First-principles data

compound  theory  remark  result  experiment
chalcopyrite CuInTe2(110) deposited on cubic CdSe(110)  r2SCAN+rVV10 with HSE06 band edges  this method missed its lab check  ΔEc (CuInTe2 relative to CdSe) 0.47 eV  -
cubic CdSe(100) deposited on zinc-blende ZnTe(100), fit 2  HSE06  this method missed its lab check  ΔEc (CdSe relative to ZnTe) -1.56 eV  the interface of ZnTe with CdSe: conduction band offset 1.35 eV (ZnTe's edge is the higher, film)
chalcopyrite CuAlTe2(110) deposited on zinc-blende ZnTe(110)  r2SCAN+rVV10  this method missed its lab check  ΔEc (CuAlTe2 relative to ZnTe) 0.37 eV  -
cubic CdS(110) deposited on cubic Ge(110)  r2SCAN+rVV10  this method missed its lab check  ΔEc (CdS relative to Ge) -0.54 eV  the interface of Ge with CdS: conduction band offset 0 eV (in size, amorphous Ge on cleaved CdS, photoemission)
cubic AlSb(110) deposited on cubic InAs(110)  r2SCAN+rVV10 with HSE06 band edges  this method missed its lab check  ΔEc (AlSb relative to InAs) 1.45 eV  the interface of AlSb with InAs: conduction band offset 1.35 eV (AlSb's edge is the higher, 300 K)
F-43m ZnS(110) on Fd-3m Si(110)  HSE06  this method missed its lab check  ΔEc (ZnS relative to Si) 0.62 eV  -
I-42d CuGaSe2(110) on F-43m GaAs(110)  r2SCAN+rVV10 with HSE06 band edges  this method missed its lab check  ΔEc (CuGaSe2 relative to GaAs) -0.25 eV  -
zinc-blende BeTe(100) deposited on cubic AlAs(100), fit 2  r2SCAN+rVV10 with dielectric-dependent hybrid r2SCAN band edges  this method missed its lab check  ΔEc (BeTe relative to AlAs) 1.15 eV  -
rhombohedral TlBiTe2(01-12) deposited on tetragonal AlInAs2(100) [zincblende (110)]  r2SCAN+rVV10 with HSE06 band edges  -  ΔEc (TlBiTe2 relative to AlInAs2) -1.08 eV  -
cubic CdSe(100) deposited on cubic CdS(100), fit 2  r2SCAN+rVV10  this method missed its lab check  ΔEc (CdSe relative to CdS) -0.10 eV  -
cubic BP(100) deposited on cubic GaN(100), fit 2  r2SCAN+rVV10  this method missed its lab check  ΔEc (BP relative to GaN) 1.16 eV  -
tetragonal CuInS2(110) deposited on tetragonal CuGaSe2(110)  r2SCAN+rVV10 with dielectric-dependent hybrid r2SCAN band edges  this method missed its lab check  ΔEc (CuInS2 relative to CuGaSe2) -0.38 eV  -